- Sn2SSe (R-3m): PBEsol (remark: without LO-TO splitting) highest phonon wavenumber at q = 0 (without LO–TO splitting) 182 1/cm
- Zr3La4O12 (#148), under biaxial strain of +0.8% in the (10-10) plane: PBE calculated direct gap Eg,dir 3.971 eV
- NbSiC2 (P63mc): PBE cell volume per atom 12 A^3/atom
- CsNaAu2 (P4/mmm): PBE theoretical density 7.394 g/cm³, mean NN distance 3.202 Å, lattice parameter a 3.926 Å, unit-cell parameter c 8.013 Å, average distance from the Na site to its 8 nearest neighbors 3.144 Å